N on As's site next to a vacancy of Ga in zinc-blende GaAs (F-43m) (charge -1, spin 1, about Cs symmetry, nucleus: As with 3 Ga at 2.44 to 2.46 Å, with the most spin, mean of 2 alike) was studied in PBEsol on HSE06 geometries, where its quadrupole coupling constant e²qQ/h of ⁷⁵As equals 26.7 MHz and its N↑ − N↓ in the atom's Voronoi cell equals 0.302 electrons.